Simulation summary

Mn3Ir (Pm-3m)
functional: mBEEF
near-Fermi-level density of states (DOS, window half-width ≈ 0.4 eV): 0.822 states/eV per atom
spin polarization ratio near the Fermi energy: -30.27 %
highest spin magnetic moment among all atomic sites: 4.035 Bohr magnetons
expt.: ordered moment 2.6 μB (L12 (AuCu3 type), for Mn)

RuIr3Co2 (P-1)
functional: vdW-DF-cx
remark: not the ground state
near-Fermi-level density of states (DOS, window half-width ≈ 0.4 eV): 1.280 states/eV per atom
spin polarization ratio near the Fermi energy: -1.17 %
highest spin magnetic moment among all atomic sites: 0.850 Bohr magnetons

Cd2ZnTe3 (Cc)
functional: DFT-PBEsol
formation energy from the elements: -0.38 eV atom⁻¹

RhPdCuIn (F-43m), Ag(Rh), 1/8 substitution
functional: hybrid DFT (HSE06)
remark: doubtful
substitutional energy: 0.84 eV

Ga7N3P4 (Cm), Si substituting for Ga (site 4 of 7), 1 in 21
functional: hybrid DFT (HSE06)
calculated electronic gap between occupied and empty levels: 0.000 eV

spinel Mg2VO4, Pd(Mg), 1/16 substitution
functional: DFT (LDA)
near-Fermi-level density of states (DOS, window half-width ≈ 0.4 eV): 0.348 states/eV per atom
spin polarization ratio near the Fermi energy: 91.46 %
net spin magnetic moment per cell: 6 Bohr magnetons
highest spin magnetic moment among all atomic sites: 1.110 Bohr magnetons

ZrPd3 (Pm-3m), neutral v(Pd), 32-atom supercell
functional: DFT (r2SCAN)
remark: doubtful: the average over energy may be far from the value at the Fermi level itself, and can even change the other way
near-Fermi-level density of states (DOS, window half-width ≈ 0.4 eV): 0.497 states/eV per atom

TaZn7 (Fm-3m), Al(Zn) (next to 12 Zn), 1/28 substitution
functional: DFT (r2SCAN)
cell length a: 7.796 Å
⟨d_NN⟩ (dopant site, 12-fold coordination): 2.776 Å
per-atom volume change ΔV/V_0: 0.113 %